First-principles data

[DFT-PBE] BaHCl (space group P63/mmc): calculated smallest direct gap = 3.761 eV
[DFT (LDA)] AlW (space group Cmmm, #65): density of states within about 0.2 eV of the Fermi level = 0.456 states/eV per atom, mean Fermi velocity = 7.488 10⁵ m/s
[PBE0@PBE] AsSbSe₂Te, two-dimensional crystal: calculated smallest direct gap = 1.892 eV
[SCAN] W₂MoO₉ (space group Cmmm, #65) (remark: doubtful: it includes the strain energy of another functional's geometry): formation energy = -2.17 eV per atom
[MACE-MPA-0 (machine-learned potential)] Al8P2N3Sb3 (space group P3m1): volume = 18.7 Å³ per atom
[DFT (LDA)] lead selenide (space group P6₃/mmc, #194): hole mass (harmonic mean over directions) = 0.209 m_e [observed: PbSe (Fm-3m): hole mass 0.34 m_e (300 K)]
[PBE+D3] 6H-SiC (space group P63mc), started as P63mc: formation energy = -0.27 eV per atom [observed: formation enthalpy -65.2 kJ/mol, or -0.338 eV/atom (6H, 298 K)]
[DFT-PBEsol] La2PbHfO6 (space group R-3): bulk modulus = 98 GPa
[DFT-PBEsol] CdCu₂O₃ (space group P3m1, #156): density of states within about 0.4 eV of the Fermi level = 0.779 states/eV per atom, spin polarisation near the Fermi level = -8.09 %, largest spin moment on one atom = 0.180 μB
[DFT-PBEsol] YInAl2N4 (space group R3m): mean electron effective mass = 0.48 electron masses
[DFT-r2SCAN] HfZrSn₂S₈ (space group C2/m, #12), uniaxial strain ε = -0.5% along [010]: volume = 23.6 Å³ per atom
[DFT-PBE] KNbS₃ (space group R3m, #160): hole mass (harmonic mean over directions) = 0.680 m_e, elastic constant C11 = 77.85 GPa, elastic constant C12 = 33.81 GPa, elastic constant C13 = 24.09 GPa, elastic constant C33 = 61.84 GPa
[revPBE+D3] chalcopyrite zinc tin antimonide (remark: doubtful: it includes the strain energy of another functional's geometry): formation energy = 0.01 eV per atom
[DFT (LDA)] NaLaSn₂O₆ (space group Fm3̄m, #225) (remark: doubtful): hole mass (harmonic mean over directions) = 1.144 m_e
[PBE+D3(BJ)] laitakarite (Bi₄Se₃) (space group R3̄m, #166), (0001) plane strained biaxially by -0.8%: lattice constant a = 4.242 Å, lattice constant c = 39.91 Å, density = 8.592 g/cm³, mean distance to the nearest neighbour = 2.954 Å, shortest distance from Bi to its first shell of neighbours = 2.892 Å, longest distance from Bi to its first shell of neighbours = 3.416 Å [observed: unstrained Bi4Se3 (R-3m): a = 4.27, c = 39.9 Å (single crystal)]
[DFT-r2SCAN] Lu₃ZrSe₄ (space group Pm3̄m, #221), constrained to the Lu₃ZrS₄ lattice: mean distance to the nearest neighbour = 2.665 Å, mean distance from the Se site to its 6 nearest neighbours = 2.665 Å
[CHGNet 0.3.0 (machine-learned potential)] Mn₆O (space group P3̄1m, #162) (remark: doubtful: it relaxed to a cell whose proportions differ from the given one's by over 8%): shear modulus (Hill average) = 55.34 GPa, Young's modulus (Hill average) = 152.7 GPa, elastic constant C11 = 319.1 GPa, elastic constant C12 = 196.7 GPa, elastic constant C13 = 147.9 GPa, elastic constant C33 = 292.9 GPa
[DFT-r2SCAN] RuCoNi₂Ge₄ (space group Pm, #6), (001) plane strained biaxially by +3%: density of states within about 0.4 eV of the Fermi level = 0.414 states/eV per atom, energy relative to the unstrained cell = 20.46 meV/atom, mean in-plane stress, positive in tension = 7.699 GPa
[SCAN] hcp aluminum (space group P6₃/mmc, #194), (0001) plane strained biaxially by -2.4%: density of states within about 0.2 eV of the Fermi level = 0.395 states/eV per atom, mean in-plane stress, positive in tension = -2.470 GPa
[DFT-PBEsol] SrBa₂F₆ (space group P3̄m1, #164): mean electron effective mass = 0.49 electron masses
[PET-MAD-S 1.6 (machine-learned potential)] GaAl₃O₆ (space group Cm, #8), +2.4% shear deformation between [100] and [010]: energy relative to the unstrained cell = 2.115 meV/atom, shear stress = 2.943 GPa
[revPBE] TiO2 (space group P42/nmc), on the lattice of HfO2: calculated band gap = 1.84 eV [observed: unstrained TiO2 (phase not stated): band gap 3.0 eV (298 K)]
[DFT-PBE] GeSi₂O₆ (space group C2, #5), uniaxial strain ε = +1% along [001]: lowest optical phonon at the zone centre (negative if imaginary) = 113.9 cm⁻¹
[DFT-HSE06] SnSi₇ (space group Pmm2, #25), constrained to the GeSi₇ lattice (remark: doubtful: the step to a band edge, which was taken from another method's bands, may not hold here): calculated band gap = 0.68 eV
[DFT-PBEsol] Fe₂Pt₃Ni₃ (space group P4mm, #99), uniaxial strain ε = +1% along [001] (remark: doubtful): mean transverse strain = -0.385 %
[DFT-PBEsol] GaBP₂ (space group R3m, #160): lowest optical phonon at the zone centre (negative if imaginary) = 123.7 cm⁻¹
[DFT-r2SCAN] LiHV₂O₆ (space group R3, #146): hole mass (harmonic mean over directions) = 2.894 m_e
[SCAN] NbCu (space group P6̄m2, #187): formation energy = 0.26 eV per atom
[rev-vdW-DF2] Ge₄SSe₃ (space group Pm, #6), external pressure of 6 GPa: volume = 20.1 Å³ per atom
[DFT-r2SCAN] cubic sodium tantalate, (001) plane strained biaxially by +1%: energy relative to the unstrained cell = 3.778 meV/atom, mean in-plane stress, positive in tension = 5.096 GPa
[DFT-r2SCAN] β-LiPb (space group Pm3̄m, #221): density of states within about 0.2 eV of the Fermi level = 0.326 states/eV per atom, mean Fermi velocity = 15.08 10⁵ m/s, shear modulus (Hill average) = 13.65 GPa, Young's modulus (Hill average) = 36.27 GPa, elastic constant C11 = 48.95 GPa, elastic constant C12 = 28.49 GPa
[SevenNet-l3i5 (machine-learned potential)] TiTaN₂ (space group P3m1, #156): volume = 12.7 Å³ per atom